Compound & Space group & Theory & Computed energy band gap [eV] & observed \\
\hline
Hg3BeSe4 & P-43m & G0W0 with spin-orbit coupling & 0.76 & - \\
stibnite antimony(III) sulfide & Pnma & G0W0 with spin-orbit coupling & 1.85 & band gap = 1.72 eV (stibnite) \\
LiTaTeO6 & R3 & HSE & 4.35 & - \\
Ca$_{3}$N$_{2}$ (tricalcium dinitride) & Ia$\bar{3}$ & HSE & 2.05 & band gap = 1.55 eV (α, anti-bixbyite) \\